Task: estimate the HSEsol+SOC result for Ta3Te [Pm-3n].
Answer: calculated band gap 0.00 eV

Q: What does HSE03 give for TiSi2-type titanium digermanide (under biaxial strain of -1% in the (001) plane)?
A: The density of states within about 0.2 eV of the Fermi level is 0.306 states/eV per atom, the energy relative to the unstrained cell is 2.037 meV/atom and the mean in-plane stress, positive in tension is -2.173 GPa.

Task: estimate the GGA-PBEsol result for AlGa3PAs3 [Pmm2] (under biaxial strain of -1.5% in the (001) plane).
Answer: energy relative to the unstrained cell 3.802 meV/atom and mean in-plane stress, positive in tension -1.876 GPa

Q: What does GGA-PBEsol give for ordered HgTe0.75S0.25 [P-43m] (remark: doubtful)?
A: The mean lattice thermal conductivity at 300 K is 0.406 W/(m K) and the mean lattice thermal conductivity at 300 K with a single isotope of each element is 0.407 W/(m K).

Task: estimate the r2SCAN+SOC result for CuTi5 [P4/mmm].
Answer: volume 16.3 Å³ per atom

Q: What does HSE give for Cd3HgSTe3 [P3m1] (-1.5% uniaxial strain along [11-20], other dimensions held)?
A: The calculated band gap is 0.34 eV.

Task: estimate the r²SCAN result for RhPtW [P4/nmm].
Answer: formation energy -0.09 eV per atom

Task: estimate the PET-OMat-S (machine-learned potential) result for ZnTi3N [P63/mmc].
Answer: volume 13.9 Å³ per atom

Q: What does r²SCAN give for MoV4 [R-3m]?
A: The lattice constant a is 4.256 Å, the lattice constant c is 13.09 Å, the density is 7.270 g/cm³, the mean distance to the nearest neighbour is 2.577 Å, the shortest distance from V to its first shell of neighbours is 2.561 Å and the longest distance from V to its first shell of neighbours is 3.048 Å.

Q: What does GGA-PBEsol give for AlCu2Pt [I-4m2] (in the PtNi2Al lattice) (remark: without LO-TO splitting)?
A: The highest zone-center phonon is 328 cm⁻¹.

Task: estimate the r²SCAN result for silver monobromide (AgBr) [P42/mnm].
Answer: highest zone-centre vibration of the computed cell 155.5 cm⁻¹

Task: estimate the r²SCAN result for Hf3S4Se2 [Cm] (remark: doubtful: it includes the strain energy of another functional's geometry).
Answer: formation energy -1.73 eV per atom